Ga₄In₂Te₅Se, neutral gallium antisite on the indium site (next to 1 Ga, 2 Se and 1 Te) in a sheet, 36-atom cell
functional: r2SCAN meta-GGA
remark: doubtful
electron affinity χ: 3.57 eV

TiNb₂Ta₃C₆ (P1, #1), neutral vacancy on the niobium sublattice (site 1 of 2), 24-atom cell, from the pure elements
functional: SevenNet-l3i5 (machine-learned potential)
defect formation enthalpy ΔH_f: 4.72 eV

trigonal tellurium
functional: DFT (PBEsol)
a: 4.297 Å
c lattice constant: 5.950 Å
calculated density: 6.681 g/cm3
average nearest-neighbor distance: 2.904 Å
minimum atomic pair distance r_min: 2.904 Å
measured: a = 4.45, c = 5.93 Å (α), density = 6.2 g/cm³ (trigonal, 298 K)

Ti2Sn3Se10 (P-1), Al substituting for Sn (site 2 of 2), 1 in 6
functional: rVV10
substitution energy E_sub: -0.79 eV

Pb₅Se₂Te₃ (R3̄m, #166), (112̄0) surface, 4.5 Å film
functional: r2SCAN meta-GGA
computed minimum direct band gap: 1.578 eV

Al₂Zn₂Pd₃ (R3̄m, #166), (101̄1) surface, 10.8 Å film
functional: DFT-LDA
remark: doubtful: it includes the strain energy of another functional's geometry
E_surf: 1.88 J/m²

SnZrS₄ (Imma, #74)
functional: MACE-MPA-0 (machine-learned potential)
E_f: -0.92 eV atom⁻¹

strontium nitride fluoride, (001)-oriented film, about 13 Å thick, with H for the outermost F
functional: r2SCAN meta-GGA
computed minimum direct band gap: 1.482 eV